Calculated properties

Formula; Symmetry; Case; Method; Remark; Nearest-neighbour distance dNN of Se (neighbour: Al), charge -1 [Å]; Se off-site displacement, q = -1 [Å]
wurtzite AlN; P63mc, no. 186; Se_N defect; r2SCAN meta-GGA; this charge state isn't settled; 2.26; 0.13